HSE06 gives a pair made of a F dopant on an O site and an interstitial H atom (F_O–Hᵢ) in ferroelectric orthorhombic hafnium oxide a pair binding energy ((F_O-Hᵢ)⁺² formed from F_O⁺¹ + Hᵢ⁺¹, isolated defects minus complex) of -0.10 eV, a pair binding energy ((F_O-Hᵢ)⁰ formed from F_O⁺¹ + Hᵢ⁻¹, isolated defects minus complex) of 0.38 eV and a pair binding energy ((F_O-Hᵢ)⁻² formed from F_O⁻¹ + Hᵢ⁻¹, isolated defects minus complex) of 0.73 eV.